Formula, Space group, System, Theory, Remark, Result
Sc2PbHfO6, "Pmn2_1, no. 31", -, RPBE, -, hole mass (harmonic mean over directions) 1.896 m_e
Ge2ZrSiO6, Pmm2, on the lattice of Ge2ZrTiO6, DFT-PBEsol, -, hole mass (harmonic mean over directions) 0.690 m_e
defect chalcopyrite mercury thiogallate, -, -1% uniaxial deformation along [001], DFT-PBEsol, -, "hole mass (harmonic mean over directions) 0.375 m_e; energy relative to the unstrained cell 0.258 meV/atom; uniaxial stress, positive in tension -0.332 GPa"
KNaBr2, "P-3m1, no. 164", -, DFT-r2SCAN, -, hole mass (harmonic mean over directions) 1.200 m_e
Sb4Se3S3, Pmn21, -2.4% biaxial strain in the (010) plane, DFT (LDA), -, "hole mass (harmonic mean over directions) 0.577 m_e; energy relative to the unstrained cell 7.946 meV/atom; mean in-plane stress, positive in tension -2.142 GPa"
Na5Sb5P6H2, Cm, -, PBEsol+D3(BJ), -, hole mass (harmonic mean over directions) 0.704 m_e
Ge2Sc2Te5, P-3m1, +2% uniaxial strain along [1-100], DFT (LDA), -, "hole mass (harmonic mean over directions) 0.655 m_e; energy relative to the unstrained cell 2.533 meV/atom; uniaxial stress, positive in tension 1.489 GPa"
Sr3SiSe, "P3m1, no. 156", -, DFT-PBE, doubtful, hole mass (harmonic mean over directions) 0.555 m_e